First-principles data

Compound, System, Theory, Remark, C_Q (e²qQ/h) of ¹⁷O [MHz], EFG asymmetry parameter η
low-density non-crystalline InGaZnO4 (mass density 4.75 g/cm³), "O atom (neighbours Ga at 1.88 Å (which has 4 O), In at 2.12 Å (5 O), In at 2.20 Å (5 O), In at 2.51 Å (5 O); 2.2 Å from the defect) at an O vacancy holding one H (charge +1; as H on metal; the missing O was bonded to 2 In and 1 Ga; nearest metals Ga at 1.8 Å, In at 2.3 Å, In at 2.4 Å, Ga at 3.3 Å and Zn at 3.4 Å)", HSE06 on r2SCAN geometries, such values missed their lab check; a learned potential made the glass, 2.98, 0.29